DFT results

[r2SCAN] AuTi5N4 (space group R-3m): net magnetization = 0.0 Bohr magnetons per atom
[r²SCAN+rVV10] In4SnSe8 (space group I-4): net magnetization = 0.0 Bohr magnetons per atom
[r2SCAN] YNbO2(SeO3)2 (space group Cmce): net magnetization = 0.0 Bohr magnetons per atom
[r²SCAN+rVV10] Sc8C3OS4 (space group R-3m): net magnetization = 0.0 Bohr magnetons per atom